DFT results

crystal & symmetry & case & theory & remark & result \\
\hline
ZnInGaO$_4$ & R3m & tungsten replacing gallium (W$_{\mathrm{Ga}}$), ordered model, charge +3, no free-carrier scattering, 1e20 defects/cm³ & HSE06 (partly with r2SCAN force constants) + T-matrix and Boltzmann transport & the same calculation in r2SCAN missed its lab check on dopants that give free carriers; the real, disordered material conducts heat much less well & mean rate of pure mass-difference scattering of phonons by defects at 1.5 THz 1.9 ns⁻¹ \\
4H-SiC & P63mc & Li on C's site, 4H polytype, quasi-cubic (k) C site, charge +1, Li relaxed off the site, like an interstitial beside a vacancy, no free-carrier scattering, 1e20 defects/cm³ & HSE06 (partly with r2SCAN force constants) + T-matrix and Boltzmann transport & the same calculation in r2SCAN missed its lab check on dopants that give free carriers; from a small supercell, whose images affect the defect strongly & mean rate of pure mass-difference scattering of phonons by defects at 2 THz 0.0023 ns⁻¹; mean rate of pure mass-difference scattering of phonons by defects at 3 THz 0.011 ns⁻¹; mean rate of pure mass-difference scattering of phonons by defects at 4 THz 0.036 ns⁻¹; mean rate of pure mass-difference scattering of phonons by defects at 6 THz 0.19 ns⁻¹; mean rate of pure mass-difference scattering of phonons by defects at 8 THz 0.74 ns⁻¹; mean rate of pure mass-difference scattering of phonons by defects at 12 THz 1.4 ns⁻¹ \\
wurtzite ZnO & P63mc & Pt on Zn's site, neutral, 2 unpaired electrons, Pt relaxed off the site, 1e20 defects/cm³ & PBEsol (partly with r2SCAN force constants) + T-matrix and Boltzmann transport & the same calculation in r2SCAN missed its lab check; leaves out scattering by the defect's spin or reorientation; sensitive to a small gap between the defect's levels & mean rate of pure mass-difference scattering of phonons by defects at 1.5 THz 11 ns⁻¹; mean rate of pure mass-difference scattering of phonons by defects at 2 THz 94 ns⁻¹; mean rate of pure mass-difference scattering of phonons by defects at 3 THz 28 ns⁻¹; mean rate of pure mass-difference scattering of phonons by defects at 4 THz 23 ns⁻¹ \\
monoclinic HfO$_2$ & - & erbium replacing hafnium (Er$_{\mathrm{Hf}}$), charge -1, no free-carrier scattering, 1e20 defects/cm³ & PBEsol (partly with r2SCAN force constants) + T-matrix and Boltzmann transport & the same calculation in r2SCAN missed its lab check on dopants that give free carriers; the host's anharmonic force constants fit less well than usual & mean rate of pure mass-difference scattering of phonons by defects at 1.5 THz 0.0055 ns⁻¹; mean rate of pure mass-difference scattering of phonons by defects at 2 THz 0.021 ns⁻¹; mean rate of pure mass-difference scattering of phonons by defects at 3 THz 0.18 ns⁻¹; mean rate of pure mass-difference scattering of phonons by defects at 4 THz 0.59 ns⁻¹; mean rate of pure mass-difference scattering of phonons by defects at 6 THz 0.81 ns⁻¹; mean rate of pure mass-difference scattering of phonons by defects at 8 THz 0.23 ns⁻¹ \\